r²SCAN on r²SCAN+rVV10 geometries gives a surface Rh atom (bonded to H and 9 Rh, and to N of the adsorbate; 0.2 Å above the adsorbate-free surface's top heavy atom) beside the adsorbed product of the step NH3 → NH2* + H* (NH3 dissociates at a bond to H) on bare Rh(111) slab (coverage 1.01 per nm²) (remark: the product may have lower forms) a Bader charge of Rh (ground state) of 0.18 e and a Bader charge of Rh (with the core hole, counting its charge) of 0.04 e.
r2SCAN gives rhodium hopping between interstitial positions in Mo2C (Pbcn) (axes a < c < b) a Bader charge of Rh (in the lowest state) of -0.58 e, a magnetic moment of Rh (in the lowest state) of 0 μB, a relaxation volume (in the lowest state) of 16.3 Å³, a shortest Rh-Mo distance (in the lowest state) of 2.27 Å and a shortest Rh-C distance (in the lowest state) of 2.37 Å.
r2SCAN gives an added Rh atom in a-Ta3N5 (charge +3, mean over cells) (remark: a learned potential made the glass) a Bader charge of Rh (at the start of migration) of 0.96 e, a net spin moment (at the start of migration) of 0.0 μB, a distance from Rh to its nearest atom (at the start of migration) of 1.96 Å and a strain energy of the glass (at the start of migration) of 2.48 eV.
r2SCAN predicts that Rh on Ta's site in Ta2N (P-31m) has a Bader charge of Rh of -0.67 e, a magnetic moment of Rh of 0 μB, a relaxation volume of 0.0 Å³, a shortest Rh-N distance of 2.17 Å and a shortest Rh-Ta distance of 2.67 Å.
r2SCAN gives the point defect Rh(Si) in Ti3SiC2 (P63/mmc) a Bader charge of Rh of -1.27 e, a magnetic moment of Rh of 0 μB, a relaxation volume of 6.4 Å³, a shortest Rh-Si distance of 2.70 Å and a shortest Rh-Ti distance of 2.76 Å.
r2SCAN predicts that an added Rh atom in a-ZnSnO3 (charge +3, mean over cells' lowest sites) (remark: a learned potential made the glass) has a Bader charge of Rh of 1.40 e and a net spin moment of 0.0 μB.